Calculated properties

[r2SCAN meta-GGA] Pt4Cu3Ge (P4/mmm): shear modulus = 32 GPa, Young's modulus = 91 GPa
[r2SCAN+rVV10] In2Se5 (C2): shear modulus = 9 GPa, Young's modulus = 23 GPa
[r2SCAN+rVV10] rhombohedral perovskite lanthanum aluminum oxide: shear modulus = 113 GPa, Young's modulus = 287 GPa
[r2SCAN meta-GGA] V6Ni16Si7 (Fm-3m): shear modulus = 107 GPa, Young's modulus = 272 GPa
[r2SCAN meta-GGA] beta-thorium orthosilicate: shear modulus = 71 GPa, Young's modulus = 187 GPa
[r2SCAN meta-GGA] Sc5GeS5 (C2/m): shear modulus = 58 GPa, Young's modulus = 142 GPa
[r2SCAN meta-GGA] hexagonal SnSc₄N₃ (P6₃/mmc): shear modulus = 110 GPa, Young's modulus = 265 GPa
[r2SCAN meta-GGA] Ta3Al2C (P4132): shear modulus = 134 GPa, Young's modulus = 334 GPa
[r2SCAN meta-GGA] cubic CoFeTiSi (F4̄3m): shear modulus = 128 GPa, Young's modulus = 318 GPa
[r2SCAN meta-GGA] tetragonal SnAlFe₆ (P4/mmm): shear modulus = 39 GPa, Young's modulus = 107 GPa
[r2SCAN meta-GGA] orthorhombic TiHf₁₁O₁₂N₈ (Pmm2): shear modulus = 80 GPa, Young's modulus = 211 GPa
[r2SCAN+U+rVV10] triclinic VBr₃ (vanadium(III) bromide) (P1̄): shear modulus = 12 GPa, Young's modulus = 29 GPa